Calculations on PtZrSe2Te2 in P-3m1, #164 with DFT-LDA (remark: doubtful: it includes the strain energy of another functional's geometry) yield a ΔH_f of -0.84 eV/atom.
Calculations on PtRu5Al6 in Cmmm with PET-OMat-S (machine-learned potential) yield a ΔH_f of -0.75 eV/atom.